First-principles data

When cobalt manganese oxide (CoMn3O8) (space group R-3m, rhombohedral) is calculated with r2SCAN+U+rVV10, the linear pressure coefficient of E_g is -38.7 meV/GPa, the calculated band gap volume deformation potential is 1.78 eV, the calculated volume deformation potential of the minimum direct band gap is 1.82 eV, the normalized volume derivative of the magnetic moment, (V/M)(dM/dV) is 0.14 and the B is 45.9 GPa.
We ran r²SCAN on aluminum tin sulfide (Al4SnS7) (space group Pc, monoclinic) and found that its linear pressure coefficient of E_g is -9.3 meV/GPa, its calculated band gap volume deformation potential is 0.32 eV and its B is 34.3 GPa.
We ran r2SCAN+rVV10 on indium gallium selenide (InGaSe3) (space group Cmc2_1, orthorhombic) and found that its linear pressure coefficient of E_g is -28.5 meV/GPa, its calculated band gap volume deformation potential is 0.88 eV and its B is 30.7 GPa.
We ran r2SCAN+U on Fe2Ge3O8 (space group C2/m, monoclinic) and found that its linear pressure coefficient of E_g is 26.8 meV/GPa, its calculated band gap volume deformation potential is -4.28 eV, its calculated volume deformation potential of the minimum direct band gap is -4.04 eV, its normalized volume derivative of the magnetic moment, (V/M)(dM/dV) is 0.02 and its B is 160 GPa.
When HfVO4F (space group C2/m, monoclinic) is calculated with r²SCAN, the linear pressure coefficient of E_g is 12.0 meV/GPa, the calculated band gap volume deformation potential is -1.60 eV and the B is 133 GPa.
We ran r²SCAN on cesium rubidium lanthanum fluoride (Cs2RbLaF6) (space group P2_1/c, monoclinic) and found that its linear pressure coefficient of E_g is 113 meV/GPa, its calculated band gap volume deformation potential is -3.20 eV, its calculated volume deformation potential of the minimum direct band gap is -3.20 eV and its B is 28.3 GPa.
When vanadium oxide (V2O3) (space group P1, triclinic) is calculated with r2SCAN+U, the linear pressure coefficient of E_g is -1.5 meV/GPa, the calculated band gap volume deformation potential is 0.32 eV, the normalized volume derivative of the magnetic moment, (V/M)(dM/dV) is 0.31 and the B is 216 GPa. Experiment gives V2O3 (α-Al2O3 type (trigonal), R-3c) a bulk modulus of 167.82 GPa (single crystal, 298 K, isothermal, Hill average, ultrasonic pulse).
We ran r²SCAN on Y6ZnGe2S14 (space group P3, trigonal) and found that its linear pressure coefficient of E_g is 42.0 meV/GPa, its calculated band gap volume deformation potential is -2.58 eV, its calculated volume deformation potential of the minimum direct band gap is -2.57 eV and its B is 61.5 GPa.
We ran r2SCAN+rVV10 on PtSe2O5 (space group C2/c, monoclinic) and found that its linear pressure coefficient of E_g is -85.3 meV/GPa, its calculated band gap volume deformation potential is 2.32 eV, its calculated volume deformation potential of the minimum direct band gap is 2.32 eV and its B is 27.2 GPa.
We ran r2SCAN+rVV10 on La3Te4Br (space group Pnma) and found that its linear pressure coefficient of E_g is -52.2 meV/GPa, its calculated band gap volume deformation potential is 2.95 eV, its calculated volume deformation potential of the minimum direct band gap is 2.95 eV and its B is 56.5 GPa.
We ran r2SCAN+U on Sr2FeSbO6 (space group C2/m, monoclinic) and found that its linear pressure coefficient of E_g is 8.5 meV/GPa, its calculated band gap volume deformation potential is -1.41 eV, its calculated volume deformation potential of the minimum direct band gap is 0.05 eV, its normalized volume derivative of the magnetic moment, (V/M)(dM/dV) is 0.01 and its B is 166 GPa.
When C23H27BrO4 (space group P1) is calculated with r2SCAN+rVV10, the linear pressure coefficient of E_g is -103 meV/GPa, the calculated band gap volume deformation potential is 1.12 eV, the calculated volume deformation potential of the minimum direct band gap is 1.20 eV and the B is 10.8 GPa.
We ran r2SCAN+rVV10 on C13H10N2O4 (space group P-1, triclinic) and found that its linear pressure coefficient of E_g is -184 meV/GPa, its calculated band gap volume deformation potential is 2.34 eV, its calculated volume deformation potential of the minimum direct band gap is 2.18 eV and its B is 12.7 GPa.
When Mn3Si2Te6 (space group P-31c, trigonal) is calculated with r2SCAN+rVV10, the linear pressure coefficient of E_g is -77.7 meV/GPa, the calculated band gap volume deformation potential is 2.97 eV, the calculated volume deformation potential of the minimum direct band gap is 3.04 eV, the normalized volume derivative of the magnetic moment, (V/M)(dM/dV) is 0.18 and the B is 38.2 GPa.
When strontium zinc chloride (SrZnCl4) (space group I4_1/a, tetragonal) is calculated with r2SCAN+rVV10, the linear pressure coefficient of E_g is 95.4 meV/GPa, the calculated band gap volume deformation potential is -3.84 eV, the calculated volume deformation potential of the minimum direct band gap is -3.84 eV and the B is 40.3 GPa.
When GdWB4 (space group Pbam) is calculated with r²SCAN, the linear pressure coefficient of E_g is -6.2 meV/GPa, the calculated band gap volume deformation potential is 1.39 eV, the calculated volume deformation potential of the minimum direct band gap is 0.16 eV, the normalized volume derivative of the magnetic moment, (V/M)(dM/dV) is 0.03 and the B is 225 GPa.